{"compound": "GeSi2O6", "space_group": "C2/c, no. 15", "system": "Ga dopant on a Ge site, 1 of 4 replaced", "method": "OFR2", "net spin magnetic moment per cell [Bohr magnetons]": 1, "largest on-site spin moment [Bohr magnetons]": 0.141}
{"compound": "Ca2Pt3Cu", "space_group": "R-3m, no. 166", "system": "Li dopant on a Cu site, 1 of 4 replaced", "method": "HISS", "average DOS within approximately ±0.4 eV of the Fermi level [states/eV per atom]": 0.368}
{"compound": "Nb3WPt2Al6", "space_group": "R3m, no. 160", "method": "vdW-DF3-opt2", "V/N [Å^3/atom]": 15}
{"compound": "Pb3Hf2SnO9", "space_group": "P3m1, no. 156", "system": "Au dopant on a Pb site (site 3 of 3), 1 of 9 replaced", "method": "HSE12s", "remark": "doubtful", "calculated widest band gap in the vicinity of the Fermi level [eV]": 2.372}